Simulation summary

## Ba2RhO3F in P4/nmm
r²SCAN results
Ba 5p orbital occupancy per atom: 5.9
normalized first moment of the occupied Ba 5p projected density of states about the VBM: -12.60 eV
Rh 4d orbital occupancy per atom: 7.3
normalized first moment of the occupied Rh 4d projected density of states about the VBM: -2.95 eV
O 2p orbital occupancy per atom: 5.0
normalized first moment of the occupied O 2p projected density of states about the VBM: -3.76 eV

## orthorhombic GeSSe in Pmm2, no. 25
r2SCAN+rVV10 results
electric field gradient Vzz at Ge: -0.52 ×10²¹ V/m²
asymmetry parameter η of the Ge EFG tensor: 0.45
Ge NQCC (absolute value): 2.49 MHz
highest ν_NQR(Ge): 0.408 MHz
electric field gradient Vzz at Se: -49.2 ×10²¹ V/m²
asymmetry parameter η of the Se EFG tensor: 0.33

## Y2CoPdO6 in P21/c
r2SCAN+U results
Y 4d orbital occupancy per atom: 1.2
normalized first moment of the occupied Y 4d projected density of states about the VBM: -3.50 eV
Co 3d orbital occupancy per atom: 7.1
normalized first moment of the occupied Co 3d projected density of states about the VBM: -2.76 eV
Pd 4d orbital occupancy per atom: 7.9
normalized first moment of the occupied Pd 4d projected density of states about the VBM: -3.88 eV

## monoclinic Ga8MgPd2 in C2/m, no. 12
r²SCAN results
intensity reflection coefficient at 450 nm: 71 %
intensity reflection coefficient at 550 nm: 71 %
intensity reflection coefficient at 633 nm: 70 %
intensity reflection coefficient at 650 nm: 70 %